Task: estimate the LAK on r2SCAN geometries result for an O atom (bonded to 3 Ga; 3.14 Å from the defect) at an O vacancy holding one H (charge -1; as H on metal; the missing O was bonded to 1 In, 1 Ga and 1 Zn; nearest metals Ga at 1.7 Å, In at 2.0 Å, Zn at 2.2 Å, Ga at 3.2 Å and Ga at 3.7 Å) in a-InGaZnO (In:Ga:Zn = 1:4:1) (remark: such values missed their lab check; a learned potential made the glass; metals trap two of the electrons, and in HSE06 such forms are almost never as stable as charge +1).
Answer: quadrupole coupling C_Q of ¹⁷O 4.10 MHz

Task: estimate the r2SCAN+rVV10 result for the band of the bend of OH bonded to Si (mixed with the motion of the slab's own bonds; Si-O stretch of OH bonded to Si; the 2nd highest in wavenumber of 3 such; one mode per cell) at the reacting site before the step O-H* + SiMe2(NMe2)2 → O-SiMe(NMe2)2* + CH4 on amorphous SiO2 with 4.1 OH per nm² (1.5 nm² cell) (remark: such values missed their lab check in r2SCAN+rVV10; one small patch, and a learned potential made the glass; less sure, as it couples to atoms that were held).
Answer: harmonic wavenumber 870 cm-1

Task: estimate the r2SCAN+rVV10 result for the band of the Hf-N stretch of N bonded to two C and Hf (mixed with the symmetric Hf-C stretch of CH bonded to two C and Hf; the lower in wavenumber of 2 such; one mode per cell) at the reacting site after the step HfCp(NMe2)3 → Hf(C5H5)(NMe2)2* + NMe2* on bare Si(100), with buckled dimers (p(2×2)) (1.2 nm² cell) (remark: not checked against measurements; the product may have lower forms).
Answer: infrared intensity (per cell, field normal to the surface) 0.6 km/mol

Task: estimate the harmonic transition-state theory on RPBE//rev-vdW-DF2 result for the reaction Ru(acac)2(CO)2* → Ru(acac)(CO)2* + acac* on Ru(10-15) precovered with 5.9 CO per nm² (1.69 nm² cell, acac: acetylacetonate) (remark: DFT didn't follow the whole path; may be too fast, as any rise to the separated fragments isn't counted; the reactant is unbound in this method, so this means little).
Answer: log10 of the forward rate constant in s⁻¹ (200 °C) 10.0, log10 of the forward rate constant in s⁻¹ (300 °C) 10.9 and log10 of the forward rate constant in s⁻¹ (400 °C) 11.5

Q: What does r2SCAN ΔSCF give for an N atom (bonded to 6 Ti at 2.05 to 2.20 Å; bonded to the added Ti; in the electrode's outer plane) at Ti on Si's site (2.1 Å into the amorphous SiO2 from the electrode's outer plane) in a stack of TiN(001)–amorphous SiO2–TiN(001) junction with O added at an areal density of 1.7 nm⁻² (remark: atoms' shifts narrowly missed their lab check; one small model of the interface)?
A: The core-level N 1s binding-energy shift (relative to the same atom without the defect) is 0.04 eV.

Q: What does r2SCAN+rVV10//rev-vdW-DF2 give for C2H4 on Ir(111) with 5.8 preadsorbed N atoms per nm² (slab area 1.03 × 10⁻¹⁴ cm² per cell) (remark: the same calculation in rev-vdW-DF2 missed its lab check on clean surfaces)?
A: The adsorption energy (negative if bound) is -1.37 eV and the change in adsorption energy from the clean surface (positive if weaker) is 0.23 eV.

Task: estimate the RPBE result for Ga on Co's site in Co in Fm-3m (remark: this method missed its lab check).
Answer: change in formation energy at a hydrostatic volume change of -1.5% 46 meV, change in formation energy at a hydrostatic volume change of +1.5% -45 meV, change in formation energy at -2% biaxial strain in the (111) plane 87 meV, change in formation energy at +2% biaxial strain in the (111) plane -86 meV, change in formation energy at -1% strain under uniaxial stress along [100] 8 meV and change in formation energy at +1% strain under uniaxial stress along [100] -9 meV

Task: estimate the r2SCAN+rVV10 result for a bilayer of GaSe-type Ga2SSe (S-Ga-Ga-Se from the bottom) on SnS2 in AbC CaaC stacking (sites lettered from the bottom, anions in capitals, strained to a common lattice) (remark: not checked against measurements).
Answer: energy relative to AbC AbbA stacking 70.13 meV per unit cell, interlayer spacing between the facing atomic planes 3.804 Å and electrostatic potential step (vacuum above minus below) 230.8 mV